Calculated properties

| Crystal | Symmetry | Theory | Remark | Formation energy [eV per atom] |
|---|---|---|---|---|
| orthorhombic AlAsGa3P3 | Pmm2, no. 25 | HSE06 hybrid DFT | - | -0.54 |
| cubic InIr2Mg | Fm-3m, no. 225 | DFT (PBEsol) | - | -0.21 |
| V4MnMo3 | Im-3m | RPA@r2SCAN | - | -0.11 |
| cubic CuHfInPt | F-43m, no. 216 | DFT-LDA | doubtful: it includes the strain energy of another functional's geometry | -0.58 |
| trigonal Cl6CoLiRb2 | P-3m1, no. 164 | r2SCAN+rVV10 | - | -1.78 |
| Au3AgIn5 | I-4m2 | HSE06 hybrid DFT | doubtful: it includes the strain energy of another functional's geometry | -0.21 |
| monoclinic Ge3MoSiV | Cm, no. 8 | AM05 | doubtful: it includes the strain energy of another functional's geometry | -0.32 |
| Nb4CoNi5Al2 | Amm2 | MACE-MPA-0 (machine-learned potential) | - | -0.36 |
| hexagonal Co2Mo | P63/mmc, no. 194 | DFT (PBEsol) | - | -0.02 |
| monoclinic HgSeTe2Zn2 | Pm, no. 6 | vdW-DF3-opt2 | doubtful: it includes the strain energy of another functional's geometry | -0.32 |
| Ba4SeTe3 | Cmmm | PBEsol+D3(BJ) | - | -1.83 |
| tetragonal C3Ge5 | I-42m, no. 121 | rev-vdW-DF2 | - | 0.54 |
| rhombohedral Al2Ga3P3Sb2 | R3m, no. 160 | DFT (PBEsol) | - | -0.25 |
| orthorhombic SnV2W6 | Immm, no. 71 | DFT (PBEsol) | - | 0.12 |
| monoclinic AlInPd3Pt3 | C2/m, no. 12 | r2SCAN+D3(BJ) | - | -0.55 |
| HfZr5MnZn5 | Imm2 | DFT (PBEsol) | - | -0.26 |
| monoclinic As6BIn5 | Pm, no. 6 | PET-OMAD-S (machine-learned potential) | - | -0.03 |
| monoclinic Co5Mg2Ru3Zr6 | Pm, no. 6 | r2SCAN meta-GGA | - | -0.38 |
| tetragonal GaSe2Tl | I4/mcm, no. 140 | PBEsol+D3 | - | -0.60 |
| ZrTiCo2Ni12 | I4/mmm | PET-OMat-S (machine-learned potential) | - | -0.17 |
| YSc2Pd4Zn | R-3m | PET-OMAD-S (machine-learned potential) | - | -0.81 |
| tetragonal AlIn4P3Sb2 | I-4m2, no. 119 | HSE06 hybrid DFT | - | -0.28 |
| Pd2Pt6In | Imm2 | SevenNet-0 (machine-learned potential) | - | -0.17 |
| rhombohedral O8V2Zn3 | R-3m, no. 166 | RPA@r2SCAN | - | -2.04 |
| hexagonal Mg3Zr4 | P63/m, no. 176 | DFT (PBEsol) | - | 0.03 |
| Co2Pt4CuAl | Cm | r2SCAN meta-GGA | - | -0.27 |
| monoclinic S2Se2SnZr | C2/m, no. 12 | r2SCAN-L | doubtful: it includes the strain energy of another functional's geometry | -0.99 |
| monoclinic Na2ScSe4Y | P2/m, no. 10 | r2SCAN meta-GGA | - | -1.92 |
| IrRu3Pt2Ni2Si8 | Cm | r2SCAN meta-GGA | - | -0.51 |
| orthorhombic Al8MoPt4TaTi2 | Fmm2, no. 42 | DFT (PBEsol) | - | -0.46 |
| orthorhombic B2Cr2Ni | Immm, no. 71 | r2SCAN meta-GGA | - | -0.29 |
| tetragonal CoRhTa4 | P4/mcc, no. 124 | PET-OMat-S (machine-learned potential) | - | -0.27 |